Calculated properties

HSE06@PBE predicts that the (11-20) surface of HgZnS2 (space group P3m1) (5.9 Å film) has an EA of 3.85 eV.